Computed values

formula & case & theory & remark & quadrupole coupling C_Q of ¹⁷O [MHz] \\
\hline
amorphous InGaZnO4 of low density (5.24 g/cm³) & O atom (bonded to 2 In and 1 Zn; to 2 In, 1 Ga and 1 Zn without the defect; 3.37 Å from the defect) at an O vacancy holding one H (charge +1; as H on metal; the missing O was bonded to 2 Ga and 1 Zn; nearest metals Ga at 1.8 Å, Ga at 2.1 Å, Zn at 2.7 Å, In at 3.6 Å and In at 3.9 Å) & HSE06 on r²SCAN geometries & such values missed their lab check; a learned potential made the glass & 3.10 \\